r2SCAN gives a nanosheet of LiH2N a CBM depth below vacuum of 1.11 eV.
r2SCAN+rVV10 predicts that a (100)-oriented monoclinic Na2ZnPH surface [P21/m] (12.0 Å film) has a CBM depth below vacuum of 0.96 eV.
PBEsol gives a (100)-oriented tetragonal Cs2SnCl3Br surface [I4mm] (11.0 Å film) a CBM depth below vacuum of 2.48 eV.
EV93 predicts that the (010) surface of SrSnS2 [P21/m] (8.3 Å film) has a CBM depth below vacuum of 2.58 eV.
LDA+U predicts that a (001)-oriented surface of monoclinic aluminum vanadium oxide (Al2V2O7) [C2/c] (4.8 Å film) has a CBM depth below vacuum of 4.74 eV.
rev-vdW-DF2 predicts that a nanosheet of triclinic ZrS2Br2 [P-1] (2 layers) has a CBM depth below vacuum of 4.82 eV.
r2SCAN gives a (11-20)-oriented surface of rhombohedral nickel copper fluoride (NiCuF6) [R-3] (9.7 Å film) (remark: doubtful) a CBM depth below vacuum of 9.01 eV.
PBEsol+D3(BJ) predicts that a (100)-oriented tetragonal ordered Ga0.2Al0.8N surface [I-4] (7.0 Å film) has a CBM depth below vacuum of 5.21 eV.
PBEsol predicts that a (010)-oriented surface of orthorhombic cesium vanadium oxide (CsVO3) [Pbcm] (12.1 Å film) has a CBM depth below vacuum of 3.04 eV.
r2SCAN+D3(BJ)-ATM predicts that a (010)-oriented orthorhombic ordered GaP0.4Sb0.6 surface [Imm2] (10.3 Å film) has a CBM depth below vacuum of 4.27 eV.
r2SCAN predicts that a (11-20)-oriented surface of trigonal sodium strontium oxide (Na2SrO2) [P-3m1] (9.4 Å film) has a CBM depth below vacuum of 1.41 eV.
HSE06 predicts that a (11-20)-oriented trigonal RbGaPH surface [P3m1] (5.9 Å film) has a CBM depth below vacuum of 1.86 eV.
PBEsol+D3 gives a sheet of Al2B4N5P [R3] (1 layer) (remark: doubtful) a CBM depth below vacuum of 3.63 eV.
HISS predicts that a (110)-oriented surface of tetragonal nickel niobium oxide (NiNbO4) [I41md] (9.3 Å film) has a CBM depth below vacuum of 7.35 eV.
HISS gives a (010)-oriented orthorhombic ordered Sc0.5In0.5N surface [Pmma] (8.1 Å film) a CBM depth below vacuum of 3.12 eV.
TASK gives the (001) surface of Bi3GaO6 [P21/c] (16.2 Å film) (remark: doubtful: the cells may differ in a second way, such as a distortion that only some of them made, so their differences needn't come from the stated change) a CBM depth below vacuum of 1.98 eV.